Calculated properties

[vdW-DF] BaCuP2O7 (P-1), lutetium replacing barium, sublattice concentration 1/4: calculated largest energy gap near the Fermi level = 3.304 eV, calculated gap between the highest occupied and lowest unoccupied levels = 0.000 eV
[DD-r2SCANH] SrReO3 (C2/m), niobium replacing rhenium, sublattice concentration 1/6: calculated largest energy gap near the Fermi level = 2.693 eV, calculated gap between the highest occupied and lowest unoccupied levels = 2.693 eV, net spin magnetisation per cell = 2 Bohr magnetons, maximum site-projected spin moment = 0.750 Bohr magnetons
[HSE06] InBiTe (Pnma): calculated largest energy gap near the Fermi level = 1.007 eV, calculated gap between the highest occupied and lowest unoccupied levels = 1.007 eV
[r2SCANh] In5Al3P7Sb (Pm), neutral aluminum-on-indium antisite (site 2 of 5), cell size N_atoms = 32: calculated largest energy gap near the Fermi level = 1.643 eV, calculated gap between the highest occupied and lowest unoccupied levels = 1.643 eV
[GW (G0W0 from r2SCAN)] half-Heusler ZrPdGe (F-43m): calculated largest energy gap near the Fermi level = 1.016 eV, calculated gap between the highest occupied and lowest unoccupied levels = 1.016 eV
[HSE06] Cd3Hg2Se4Te (P1), zinc replacing mercury (next to 2 Se and 2 Te), sublattice concentration 1/6: calculated largest energy gap near the Fermi level = 0.752 eV, calculated gap between the highest occupied and lowest unoccupied levels = 0.752 eV
[HSE06] Cd2HgS3 (P1): calculated largest energy gap near the Fermi level = 1.485 eV, calculated gap between the highest occupied and lowest unoccupied levels = 1.485 eV
[rVV10] KRhTe2 (R3m): calculated largest energy gap near the Fermi level = 0.409 eV, calculated gap between the highest occupied and lowest unoccupied levels = 0.409 eV
[LDA] Si2SSe3 (Cm), iodine replacing selenium (site 1 of 3), sublattice concentration 1/24 (remark: doubtful: it relaxed to a cell whose proportions differ from the given one's by over 8%): calculated largest energy gap near the Fermi level = 1.190 eV, calculated gap between the highest occupied and lowest unoccupied levels = 0.000 eV
[r2SCAN+rVV10] Fr2PtCl6 (Fm-3m), I substituting for Cl, 1 in 24: calculated largest energy gap near the Fermi level = 1.769 eV, calculated gap between the highest occupied and lowest unoccupied levels = 1.769 eV
[DD-PBE0] GeSe2 (I-42d): calculated largest energy gap near the Fermi level = 2.639 eV, calculated gap between the highest occupied and lowest unoccupied levels = 2.639 eV [measured: GeSe2 (amorphous): optical gap 2.2 eV (optical absorption)]
[r2SCAN+D3(BJ)] Zr2PtS6 (P-3m1), neutral Pt vacancy, 36-atom cell: calculated largest energy gap near the Fermi level = 0.400 eV, calculated gap between the highest occupied and lowest unoccupied levels = 0.400 eV
[DD-r2SCANH] SrBiFeTiO6 (R3), nitrogen replacing oxygen (next to 1 Fe and 1 Ti), sublattice concentration 1/24 (remark: not the ground state): calculated largest energy gap near the Fermi level = 1.586 eV, calculated gap between the highest occupied and lowest unoccupied levels = 1.586 eV, net spin magnetisation per cell = 19 Bohr magnetons, maximum site-projected spin moment = 4.128 Bohr magnetons
[CAM-B3LYP] SnS2 (R-3m), titanium replacing tin (site 1 of 2), sublattice concentration 1/12: calculated largest energy gap near the Fermi level = 3.999 eV, calculated gap between the highest occupied and lowest unoccupied levels = 3.999 eV [measured: undoped SnS2 (P-3m1): band gap 2.17 eV]
[BEEF-vdW] BaTl2S2 (R-3m), zinc replacing thallium, sublattice concentration 1/14: calculated largest energy gap near the Fermi level = 0.841 eV, calculated gap between the highest occupied and lowest unoccupied levels = 0.283 eV
[HSE06] zinc-blende BP (F-43m), chromium replacing boron, sublattice concentration 1/27: calculated largest energy gap near the Fermi level = 0.794 eV, calculated gap between the highest occupied and lowest unoccupied levels = 0.000 eV, net spin magnetisation per cell = 3 Bohr magnetons, maximum site-projected spin moment = 2.971 Bohr magnetons [measured: undoped BP (zinc blende, F-43m): band gap 2.0 eV]